At the GGA-PBEsol level, orthorhombic Ba1 Ge2 Mg2 (space group Fmmm) shows an electronic DOS in a window of about ±0.4 eV centered on the Fermi energy of 0.361 states/eV per atom.